Simulation summary

## TiO₂(B)
DFT-PBEsol results
energy relative to the Pbcn structure: -11.61 meV/atom

## AlTaO4 [C2/m]
MACE-MPA-0+D3(BJ) (machine-learned potential) results
energy relative to the Pbcn structure: 22.25 meV/atom

## alpha-W₂C [P3̄m1]
WC results
remark: doubtful: it includes the strain energy of another functional's geometry
energy relative to the Pbcn structure: 73.61 meV/atom

## bridgmanite (MgSiO₃) [Pnma]
SevenNet-0 (machine-learned potential) results
energy relative to the Pbcn structure: 212.5 meV/atom